First-principles data

Compound	Symmetry	Functional	Result
Zr₂MgK₂S₆	C2/m	r2SCAN+rVV10 shifted to the HSE06 gap	RI (λ = 589 nm, ⊥ ab plane) 2.33; refractive index along the a axis at 589 nm 2.66; n (E ∥ b, λ = 589 nm) 2.66
BiCa₂SrN	P4/mmm	r2SCAN shifted to the HSE06 gap with spin–orbit coupling	ordinary index n_o at 589 nm (E ⊥ c) 3.31; refractive index at 589 nm for light polarized along c 3.42
NaTmSe₂O₈	P-1	r2SCAN shifted to the HSE06 gap	refractive index for 589 nm light polarised at an angle of 14° to the b-axis 1.73; n(589 nm) at 42° from c 1.75; n (λ = 589 nm, E at 28° to a) 1.79
CsBiSe2	R-3m	r2SCAN+rVV10 shifted to the HSE06 gap	ordinary index n_o at 589 nm (E ⊥ c) 3.62; refractive index at 589 nm for light polarized along c 3.14
TcSr₂Na₃O₆	C2/m	r2SCAN shifted to the HSE06 gap	n(589 nm) at 5° from c 0.02; refractive index for 589 nm light polarised at an angle of 29° to the b-axis 1.34; n (λ = 589 nm, E at 33° to a) 1.99
Cs2AcPuS4	P2/m	r2SCAN+rVV10 shifted to the HSE06 gap	589 nm index of refraction with vibration direction nearly normal to (001) 2.08; n (λ = 589 nm, E at 4° to a) 2.20; n (E ∥ b, λ = 589 nm) 2.24
Tl-1212 Cu₂YBa₂TlO₇	-	r2SCAN shifted to the HSE06 gap	ordinary index n_o at 589 nm (E ⊥ c) 2.70; refractive index at 589 nm for light polarized along c 2.28
TiCrCuS₄	P2	r2SCAN shifted to the HSE06 gap	n (λ = 589 nm, E at 28° to a) 3.32; n(589 nm) at 34° from c 3.77; n (E ∥ b, λ = 589 nm) 4.28
Bi₂BaF₈	C2/m	r2SCAN shifted to the HSE06 gap	n(589 nm) at 43° from c 1.75; n (λ = 589 nm, E at 32° to a) 1.77; n (E ∥ b, λ = 589 nm) 1.77
WLa₂O₆	Pbca	r2SCAN shifted to the HSE06 gap	refractive index along the a axis at 589 nm 2.16; n (E ∥ b, λ = 589 nm) 2.17; refractive index at 589 nm for light polarized along c 2.16
Re₂K₃OBr₁₀	I422	r2SCAN+rVV10 shifted to the HSE06 gap	ordinary index n_o at 589 nm (E ⊥ c) 2.42; refractive index at 589 nm for light polarized along c 3.41
Ti₂Sr₃O₅F₄	I4/mmm	r2SCAN shifted to the HSE06 gap	ordinary index n_o at 589 nm (E ⊥ c) 2.09; refractive index at 589 nm for light polarized along c 1.90
ZnMgBiO₄	Imma	r2SCAN shifted to the HSE06 gap	refractive index along the a axis at 589 nm 1.54; n (E ∥ b, λ = 589 nm) 1.09; refractive index at 589 nm for light polarized along c 0.74
CdZnSe2	P3m1	r2SCAN+rVV10 shifted to the HSE06 gap	ordinary index n_o at 589 nm (E ⊥ c) 2.67; refractive index at 589 nm for light polarized along c 2.82
TaPaRb₂O₆	P4mm	r2SCAN shifted to the HSE06 gap	ordinary index n_o at 589 nm (E ⊥ c) 2.02; refractive index at 589 nm for light polarized along c 2.00
CrEr₂S₄	Pca2₁	r2SCAN shifted to the HSE06 gap	refractive index along the a axis at 589 nm 3.44; n (E ∥ b, λ = 589 nm) 1.95; refractive index at 589 nm for light polarized along c 2.71
BeMgTe₂	Pmn2₁	r2SCAN+rVV10 shifted to the HSE06 gap	refractive index along the a axis at 589 nm 2.58; n (E ∥ b, λ = 589 nm) 2.61; refractive index at 589 nm for light polarized along c 2.59
MnRb₄Br₆	R-3c	r2SCAN+U+rVV10 shifted to the HSE06 gap	ordinary index n_o at 589 nm (E ⊥ c) 1.73; refractive index at 589 nm for light polarized along c 1.74
C₁₄H₁₂N₂O₅	P-1	r2SCAN+rVV10 shifted to the HSE06 gap	refractive index for 589 nm light polarised at an angle of 50° to the b-axis 1.50; 589 nm index of refraction with vibration direction nearly normal to (001) 2.00; n (λ = 589 nm, E at 38° to a) 2.39
KTlCdSe2	C2/m	r2SCAN+rVV10 shifted to the HSE06 gap	n (λ = 589 nm, E at 11° to a) 2.61; n (E ∥ b, λ = 589 nm) 2.66; n(589 nm) at 23° from c 2.83
CaLa3VO8	Cmcm	r2SCAN shifted to the HSE06 gap	refractive index along the a axis at 589 nm 2.04; n (E ∥ b, λ = 589 nm) 2.00; refractive index at 589 nm for light polarized along c 2.03
MnAg₂SiSe₄	Pmn2₁	r2SCAN+rVV10 shifted to the HSE06 gap	refractive index along the a axis at 589 nm 2.82; n (E ∥ b, λ = 589 nm) 2.81; refractive index at 589 nm for light polarized along c 2.88
CrFe₄LiO₈	C2/m	r2SCAN+U shifted to the HSE06 gap	n (λ = 589 nm, E at 22° to a) 2.28; n(589 nm) at 57° from c 2.37; n (E ∥ b, λ = 589 nm) 2.40
Zr2Pd2InSb	I-42d	r2SCAN shifted to the HSE06 gap	ordinary index n_o at 589 nm (E ⊥ c) 4.78; refractive index at 589 nm for light polarized along c 5.18